formula; space group; system; theory; remark; ²⁹Si isotropic hyperfine coupling constant [MHz]; anisotropic HF interaction constant b for ²⁹Si (defined by A∥ = a + 2b) [MHz]
4H-CSi; P6_3mc, no. 186; interstitial W, 4H polytype, charge +1, spin 1/2, about C3v symmetry, nucleus: Si with 4 C at 1.86 to 1.89 Å, 4.93 Å from the atom with the most spin, mean of 3 alike; DD-PBE0 on HSE06 geometries; the isotropic part lacks core polarization; -6.51; -0.38
diamond cubic Si; Fd-3m, no. 227; substitutional As atom neighboring a substitutional Zn atom, charge 0, spin 1/2, about Cs symmetry, nucleus: Si with 3 Si at 2.33 to 2.36 Å and 1 Zn at 2.41 Å, with the most spin, mean of 2 alike; PBEsol on HSE06 geometries; the isotropic part lacks core polarization; -45.2; -14.6
beta-Si3N4; P63/m; Ti on Si's site next to a vacancy of N, charge -2, spin 1/2, on the N site with 3 Si at a mean 1.74 Å, about Cs symmetry, nucleus: Si with 4 N at 1.67 to 1.75 Å, 3.02 Å from the atom with the most spin; DD-PBE0 on HSE06 geometries; the isotropic part lacks core polarization; -14.0; -1.13
α-quartz SiO2; P3221; Mg on Si's site next to N on O's site, charge -1, spin 1, about C1 symmetry, nucleus: Si with 3 O at 1.60 Å and 1 N at 1.76 Å, 1.76 Å from the atom with the most spin; HSE06; the isotropic part lacks core polarization; 32.8; -0.72